PBEsol (partly with r2SCAN force constants) + T-matrix and Boltzmann transport predicts that the point defect Alᵢ in beta-silicon carbide (q = +3, n_def = 1 × 10²⁰ cm⁻³, no scattering by free carriers) (remark: the same calculation in r2SCAN missed its lab check on dopants that give free carriers; the defect's scattering is probably a little low; may not be converged in the phonon mesh) has a lattice thermal conductivity at 300 K with defect scattering from force-constant changes only (defect mass neglected) of 294 W/mK.